Simulation summary

Q: What does HSE06-D3(BJ)//r²SCAN+rVV10 give for the reaction O-Ti(C5H5)(NMe2)2* + H2O → O-Ti(C5H5)(NMe2)(OH)* + HNMe2 (co-reactant's ligand exchange; following O-H* + TiCp(NMe2)3 → O-Ti(C5H5)(NMe2)2* + HNMe2; the grafted Ti is bonded to one O of the surface) on α-cristobalite SiO$_{2}$(101) at a hydroxyl coverage of 4.9 nm⁻² (one OH per silanol Si) (1.63 nm² surface cell) (remark: not checked against measurements)?
A: The initial-state adsorption energy ΔE$_{ads}$ (negative if energetically favourable) is -0.77 eV, the reaction energy with reactants and products at infinite separation is -0.57 eV, the reaction energy from isolated reactants to adsorbed products (before desorption) is -0.42 eV and the E$_{des}$ of the gas-phase product is -0.14 eV.

Task: estimate the r²SCAN molecular dynamics result for one impact of a neutral 25 eV C atom on monoclinic-phase HfO$_{2}$($\bar{1}$11) without adsorbates (normally incident, aimed 0.80 Å from O at depth 1.2 Å and 1.59 Å from Hf at depth 1.2 Å, substrate temperature 0 K, depths relative to the highest substrate atom, negative above it) (remark: the total energy wasn't well conserved; one trajectory, not a mean).
Answer: E$_{kin}$,proj(t = 17.5 fs) 13.36 eV, E$_{kin}$,proj(t = 20.3 fs) 11.47 eV, E$_{kin}$,proj(t = 38.9 fs) 5.50 eV, E$_{kin}$,proj(t = 73 fs) 2.19 eV, E$_{kin}$,proj(t = 109 fs) 1.92 eV and E$_{kin}$,proj(t = 203.5 fs) 0.34 eV